Calculated properties

compound; space group; functional; result
VLiP; P4/nmm, tetragonal; PBEsol; heat of formation -0.71 eV atom⁻¹
BaSrNCl; P21/m; PBEsol; volumetric mass density 4.65 g/cm^3
SnZnK₂Se₄; I4̄, tetragonal; r²SCAN+rVV10; "volumetric mass density 4.04 g/cm^3; cohesive energy 3.21 eV atom⁻¹"
zircon-type terbium vanadate; -; r²SCAN, of the electrons alone, at long wavelengths; "optical refractive index 1.996; birefringence magnitude 0.193"
IrPt2B3; P-3m1; r²SCAN; "volumetric mass density 15.05 g/cm^3; energy relative to competing phases 52 meV/atom; cohesive energy 6.35 eV atom⁻¹; D(E_F) 0.28 per eV per atom"
PrGaSb2; C2221; r²SCAN+rVV10; "volumetric mass density 7.01 g/cm^3; energy relative to competing phases 38 meV/atom; D(E_F) 0.21 per eV per atom"
MoNb₂Ti₃; P3m1, trigonal; r²SCAN; volume per atom 17.0 Å3/atom
PtRhHfLi; F4̄3m, cubic; PBEsol; volume per atom 15.1 Å3/atom